Simulation summary

## orthorhombic SrCa2SSe2 (Immm, orthorhombic)
r²SCAN+D3(BJ) results
calculated minimum direct band gap: 3.134 eV

## GeSi2 (P-3m1)
GFN1-xTB (tight binding) results
calculated minimum direct band gap: 0.797 eV

## tetragonal ordered Ga0.5Al0.5N (P-4m2, tetragonal)
HSE06 results
calculated minimum direct band gap: 4.106 eV

## trigonal GaAsSiTe (P3m1, trigonal)
PBEsol0 results
calculated minimum direct band gap: 1.361 eV

## tetragonal AlP (P4_2/mnm, tetragonal)
r²SCANh results
calculated minimum direct band gap: 2.705 eV
experimental value: AlP (zincblende, F-43m): smallest direct gap 3.58 eV (300 K)

## Al6GaP3As4 (R3m)
r²SCAN+SOC results
calculated minimum direct band gap: 1.986 eV

## monoclinic Al2Ge2O7 (C2/m, monoclinic)
B3LYP+SOC results
calculated minimum direct band gap: 6.067 eV

## orthorhombic InAl3P3As (Amm2, orthorhombic), at 1 GPa
LMBJ results
calculated minimum direct band gap: 1.687 eV

## Zr2S3Se (Pm)
rVV10 results
calculated minimum direct band gap: 0.836 eV

## orthorhombic ZnHg2SSe2 (Cmc2_1, orthorhombic)
mBJ results
calculated minimum direct band gap: 1.006 eV

## orthorhombic BeZnTe2 (Pmn2_1, orthorhombic), uniaxial ε_[001] = +2.4%, ε_⊥ = 0
r²SCAN0 results
calculated minimum direct band gap: 3.653 eV

## monoclinic Mg2C3 (C2/m, monoclinic)
LDA results
calculated minimum direct band gap: 2.304 eV